Simulation summary

With PBEsol+DMFT, we obtain for a germanium dopant on an arsenic site in BaMn₂PAs (I4mm) (1 out of 5) a largest lasting magnetic moment of any d shell in the paramagnetic regime of 2.615 μB and a largest equal-time local magnetic moment of any d shell of 3.046 μB.
With rMS-RPBEl, we obtain for a neutral germanium-on-platinum antisite (next to 12 Pt) in Pt₇Ge (Fm3̄m) (32-atom cell, Pt-rich growth conditions) a defect formation energy of 0.62 eV.
Calculations on MgPb2S3 (Immm) with GGA-PBEsol yield a Voigt–Reuss–Hill shear modulus of 30.53 GPa, an E_VRH of 78.87 GPa, a ν_VRH of 0.292, a polycrystalline longitudinal sound velocity of 4.025 km s⁻¹ and an aggregate shear-wave velocity VS of 2.182 km s⁻¹.
With HISS+SOC, we obtain for Sr₂ZnPBi (P2₁/m) a theoretical energy band gap of 0.88 eV.
Calculations on a LaCN₂F(100) slab (Cmcm) (d_slab = 5.8 Å) with r2SCAN+SOC yield a VBM depth below vacuum of 4.92 eV.
Calculations on a HfTaSi(001) slab (I4/mmm) (d_slab = 7.2 Å) with TASK yield a density of electronic states g(E) within roughly 0.2 eV on either side of the Fermi level of 0.486 states/eV per atom.
Calculations on a neutral zinc vacancy (6-fold site) in Zn₄SnGeO₈ (C2/m) (28-atom cell, chemical potentials of the pure elements) with LDA (remark: doubtful: it includes the strain energy of another functional's geometry) yield a defect formation energy of 5.79 eV.
With r²SCAN, we obtain for a CaLa₅(110) slab (P4/mmm) (d_slab = 5.1 Å) a surface energy σ of 0.68 J/m^2.
With EAM (force field), we obtain for Ti2CoPd (Cmmm) a volume of 15.4 A^3/atom.
Calculations on a chromium dopant on a vanadium site in Mg₃VO₄ (Cmmm) (1 out of 4) with HSE06 yield a theoretical largest gap near EF of 2.877 eV, a theoretical ε(lowest unoccupied) − ε(highest occupied) of 2.877 eV, a cell spin magnetic moment of 1 μB and a highest spin moment of any atom of 3.347 μB.
With LDA, we obtain for an YSc₂Ir₃(110) slab (P4/mmm) (d_slab = 9.1 Å) a density of electronic states g(E) within roughly 0.2 eV on either side of the Fermi level of 0.569 states/eV per atom.
Calculations on Zn substituting for Mo in Mg2Mo3O8 (P63mc) (1 in 6) with LDA (remark: doubtful: it includes the strain energy of another functional's geometry) yield a substitution energy of 2.21 eV.
Calculations on a neutral Y vacancy in tetragonal YOCl (P4/nmm) (24-atom cell, from the pure elements) with r2SCAN+rVV10 (remark: doubtful: it includes the strain energy of another functional's geometry) yield a defect formation energy of 14.29 eV.
With GGA-PBEsol, we obtain for a sulfur dopant on a phosphorus site in BaPd₂P₄ (I4/mmm) (1 out of 16) a density of electronic states g(E) within roughly 0.4 eV on either side of the Fermi level of 0.276 states/eV per atom.
With r²SCAN, we obtain for a ZnSnSbBi(112̄0) slab (R3m) (d_slab = 6.8 Å) a surface energy σ of 0.44 J/m^2.
With GGA-PBEsol, we obtain for a germanium dopant on an antimony site (next to 1 Al and 3 In) in InAl₅P₄Sb₂ (P3m1) (1 out of 6) a density of electronic states g(E) within roughly 0.4 eV on either side of the Fermi level of 0.080 states/eV per atom.
Calculations on neutral interstitial magnesium in Mg₃Hf₂ (R3̄m) (35-atom cell, Mg-rich growth conditions) with r²SCAN yield a defect formation energy of 2.58 eV.
With HSE06, we obtain for a sulfur dopant on a nitrogen site (site 2 of 3) in Ca₂MoN₃ (P1̄) (1 out of 18) (remark: doubtful) a theoretical largest gap near EF of 1.256 eV.
Calculations on Cd₃HgSe₃S (Amm2) with MS2 yield an E_form of -0.47 eV/atom.
Calculations on Au3Mg4 (Fmmm) with LDA yield a density of electronic states g(E) within roughly 0.4 eV on either side of the Fermi level of 0.321 states/eV per atom.
With r2SCAN+rVV10, we obtain for ZnMoF₆ (C2/m) an a-axis length of 5.058 angstrom, a length of lattice vector b of 8.110 angstrom, a unit-cell edge length c of 5.058 angstrom, a crystal density of 4.515 g/cm³, an average nearest-neighbor distance of 1.965 angstrom and a lattice parameter β (conventional cell) of 102.6 deg.
Calculations on V₇Rh (Im3̄m) with r²SCAN yield an a-axis length of 5.952 angstrom.
With vdW-DF, we obtain for the (101) surface of TiNiSi2 (P4/nmm) (9.8 Å film) a work function of 4.72 eV.
With HSE06, we obtain for RbNa₂Bi (Pmmn) an a-axis length of 5.496 angstrom and a length of lattice vector b of 7.293 angstrom.
Calculations on a cobalt dopant on an iridium site in La₂Ir₂Ni (C2/m) (1 out of 12) with GGA-PBEsol yield a density of electronic states g(E) within roughly 0.4 eV on either side of the Fermi level of 0.709 states/eV per atom.
With HSE06, we obtain for neutral interstitial lead in K₂PbCr₂O₈ (R3̄m) (simulation box of 26 atoms) a theoretical ε(lowest unoccupied) − ε(highest occupied) of 0.161 eV, a cell spin magnetic moment of 2 μB and a highest spin moment of any atom of 0.867 μB.
Calculations on ordered Cd₀.₂Zn₀.₈Te (Cm) with HSE06 yield a theoretical largest gap near EF of 2.013 eV and a theoretical ε(lowest unoccupied) − ε(highest occupied) of 2.013 eV.
Calculations on a SnAu(110) slab (Pm3̄m) (d_slab = 12.3 Å) with HSE06 (remark: doubtful: it includes the strain energy of another functional's geometry) yield a surface energy σ of 0.36 J/m^2.
With r²SCAN, we obtain for Cl substituting for Br (site 2 of 2) in RbK2SbBr6 (R3) (1 in 18) a substitution energy of -0.26 eV.
With HSE06, we obtain for a sulfur dopant on a selenium site in Sr₃SeTe₂ (C2/m) (1 out of 5) (remark: doubtful: it includes the strain energy of another functional's geometry) a substitution energy of 0.10 eV.
With HSE06, we obtain for RbKOsO₂F₄ (Cm) a crystal density of 4.740 g/cm³ and a lattice parameter β (conventional cell) of 92.37 deg.
Calculations on Ga₅Al₂As₇ (Imm2) with r²SCAN yield an a-axis length of 4.014 angstrom, a length of lattice vector b of 28.07 angstrom and a unit-cell edge length c of 5.665 angstrom.